Simulation summary

1. reactant-side complex (gas-phase oxidative addition, IrH(CO)$_3$ + CH$_3$CH$_2$I → IrH(C$_2$H$_5$)I(CO)$_3$), singlet: ωB97M-V//ωB97X-D3(BJ) (remark: not checked against measurements) relative enthalpy at 298 K (vs. separated reactants) -35.3 kJ mol⁻¹
2. RuSi in Pm$\bar{3}$m, under a constant hydrostatic pressure of 8 GPa, in tension along [111], other stresses relaxed, stress and strain counted from the hydrostatic state: DFT-r2SCAN (remark: past the first instability in r2SCAN) smallest Christoffel matrix eigenvalue ρv² over all directions at 10% tensile strain 71.2 GPa, smallest Christoffel matrix eigenvalue ρv² over all directions at 17.5% tensile strain 29.8 GPa
3. Mo3Si in Pm-3n, Fe migration by the vacancy mechanism, on Mo's site, paired with a vacancy of Mo: PBEsol on r2SCAN geometries (remark: not checked against measurements; an upper bound; activation energies built on it missed their lab check) migration energy for three-dimensional diffusion 2.31 eV, E$_{saddle}$,max (solute hops) − E$_{min}$ (solute–vacancy pair) 1.75 eV
4. hydroxylated anatase TiO$_2$(001) surface (4.7 terminal OH/nm²), O atom (in C12H21O2Ti; bonded to C and Ti; accepting an H bond from O; one of 2 alike) of the adsorbed product of the step O-H* + Ti(C5Me5)(OMe)3 → O-Ti(C5Me5)(OMe)2* + MeOH, coverage 0.78 per nm²: PBEsol ΔSCF on r2SCAN+rVV10 geometries (remark: its lab check passed, but had no case like this; the real surface's full reconstruction is left out; the product may have lower forms) binding energy E$_b$ of the oxygen 1s level with respect to the vacuum level of the surface without adsorbates (calibrated to one measured line) 536.51 eV, ΔE$_B$(O 1s) relative to the substrate line 0.83 eV
5. GaN in P6$_3$mc, ordered alloy with Sc substituting for 1 of 8 Ga atoms, wurtzite structure, neutral Ga7ScN8 cell of symmetry P3m1, in tension along [0001], other stresses relaxed: DFT-r2SCAN ΔV/V$_0$ at 1% tensile strain 0.5 %, ΔV/V$_0$ at 2.5% tensile strain 1.4 %, ΔV/V$_0$ at 5% tensile strain 2.9 %, ΔV/V$_0$ at 7.5% tensile strain 4.5 %, ΔV/V$_0$ at 10% tensile strain 6.3 %, ΔV/V$_0$ at 12.5% tensile strain 8.4 %
6. Si–O bond-breaking step in the wet etching of SiO$_2$ (modeled by the Si(OSiH$_3$)$_2$(OH)-OH cluster) by aqueous HF with HCl, 3 further explicit waters, etchant at 1 mol/L, its parts already together, associative path: B3LYP-D4/C-PCM (remark: this method missed its lab check) ΔG at 25 °C from the lower to the upper of the two points defining the ωB97M-V barrier 66.2 kJ mol⁻¹
7. pristine (010) facet of Pnma NiSi (smallest lattice constant b), surface Si atom (bonded to 4 Ni and Si, and to C and B of the adsorbate; level with the adsorbate-free surface's top heavy atom) beside intact adsorbed BMe3, coverage 0.89 per nm²: PBEsol ΔSCF on r2SCAN+rVV10 geometries (remark: its lab check passed, but had no case like this; the thin slab distorts; the surface is metastable, as it has a lower form) E$_B$(Si 2p3/2) (E$_F$ = 0, calibrated to one experimental line) 100.21 eV, ΔE$_B$(Si 2p3/2) relative to the substrate line 0.44 eV
8. initially adsorbate-free Cu(111) slab with Cl added at an areal density of 6.1 nm⁻², recoil ejection of CuCl from the surface, kick along the outward normal to the group CuCl as a whole with ligands that it shared with its neighbours, which has 9 Cu-Cu and 2 Cl-Cu bonds to the surface and whose Cu lies 1.86 Å below the highest atom, 0.66 nm² cell at 0 K: r2SCAN molecular dynamics (remark: not checked against measurements) estimated outward kinetic energy of the ejected CuCl after a recoil of 6.766 eV 0.38 eV, estimated outward kinetic energy of the ejected CuCl after a recoil of 6.933 eV 0.91 eV
9. RuH$_2$(PF$_3$)$_4$(ads) → RuH$_2$(PF$_3$)$_3$(ads) + PF$_3$(ads) on O-covered Ru(0001), initial O coverage 7.5 atoms nm⁻², 1.59 nm² cell: harmonic transition-state theory on RPBE//rev-vdW-DF2 (remark: an adsorbed state may be short-lived; it may split as it lands; an earlier saddle may be higher; may be too fast, as any rise to the separated fragments isn't counted; further bonds break past the saddle; the reactant is unbound in this method, so this means little) log₁₀ of the forward rate constant k$_f$ (s⁻¹) at 200 °C 11.5, log₁₀ of the forward rate constant k$_f$ (s⁻¹) at 300 °C 11.7, log₁₀ of the forward rate constant k$_f$ (s⁻¹) at 400 °C 11.8
10. hydroxylated α-Al2O3(0001), with 15.3 bridging OH per nm², band of the bend of CH bonded to two C and Ru (the 2nd highest in wavenumber of 7 such; one mode per cell) at the reacting site after the step Ru(chd)(CO)3 → Ru(chd)(CO)2* + CO (chd = 1,3-cyclohexadiene), 1.4 nm² cell: DFT-PBEsol (remark: such values missed their lab check in r2SCAN+rVV10; the product may have lower forms) harm. freq. 1309 1/cm
11. Fe in Im$\bar{3}$m, cleavage fracture along a (100) sheet of H_i defects, 3.22 H per nm² or 1 per 4 primitive cells of the plane, neutral cell, cut between atomic planes 1.39 Å apart: RPBE on rescaled PBEsol geometries (remark: not checked against measurements) W$_{sep}$(with H) − W$_{sep}$(pure) per H atom for rigid cleavage -0.30 eV, critical cleavage stress σ$_c$ for rigid separation, estimated at the PBEsol peak-stress opening 30.1 GPa, relative change in cohesive strength vs. the pure crystal (estimated at the separation where the PBEsol traction peaks) -0.3 %
12. chlorinated monoclinic HfO2(-111), with 2.3 terminal Cl and 6.9 bridging Cl per nm², recoil ejection of O from the surface, kick 50° from the outward normal at a random open azimuth to the O atom, which has 3 O-Hf bonds to the surface and lies 2.20 Å below the highest atom, 1.31 nm² cell at 0 K: r2SCAN+rVV10 on r2SCAN geometries (remark: not checked against measurements) energy to remove a neutral O atom to infinity without relaxation 9.35 eV